Computed values

C14H6Br2S4 (space group P21/c) was studied in hybrid DFT (HSE06), where its calculated smallest valence-to-conduction band separation at the same k-point equals 2.53 eV and its calculated E_g (with SOC) equals 2.38 eV. Within DFT (r2SCAN), Y3Pd20P6 (space group Fm-3m) is found to have a R(450 nm) of 41 %, a R(550 nm) of 46 %, a R(633 nm) of 51 % and a R(650 nm) of 51 %. Ni2O8PtU (space group Cmmm) was studied in r2SCAN+U, where its U 5f electron count per atom (filled states) equals 2.5, its centroid of the occupied U 5f PDOS (E_F = 0) equals -2.50 eV, its O 2p electron count per atom (filled states) equals 4.7 and its centroid of the occupied O 2p PDOS (E_F = 0) equals -3.34 eV. Within r2SCAN+rVV10, Cl6Rb2Si (space group Fm-3m) is found to have an energy spacing of the two uppermost valence bands of 0.00 eV. Cd2H8K3Rb (space group P-3m1) was studied in r2SCAN shifted to the HSE06 gap, where its long-wavelength refractive index equals 1.68, its ε_∞ equals 2.82, its refractive index at a wavelength of 589 nm equals 1.73, its optical anisotropy Δn in the long-wavelength limit equals 0.022, its 589 nm birefringence equals 0.031 and its ν_d equals 19. Within DFT (r2SCAN), CoRhTe4 (space group P21/c) is found to have a density of states at the Fermi energy including spin-orbit interaction of 0.19 per eV per atom. CaLaNi8B2 (space group P6/mmm) was studied in DFT (r2SCAN), where its B 2p electron count per atom (filled states) equals 2.8 and its centroid of the occupied B 2p PDOS (E_F = 0) equals -4.36 eV. NiSb2Y6 (space group P-62m) was studied in r2SCAN+rVV10, where its worst-axis ρ_0λ equals 73.7 ×10⁻¹⁶ Ω m² and its current spin polarization equals 61 %.